Calculations on dissociation of adsorbed Co(CH3CH(CH3)NCHCNCH(CH3)CH3) into adsorbed Co and adsorbed CH3CH(CH3)NCHCNCH(CH3)CH3 on Co/Si-terminated CoSi(100) with rev-vdW-DF2 (remark: this method puts whole depositions too far uphill) yield a reaction energy (each species adsorbed separately) of 0.60 eV.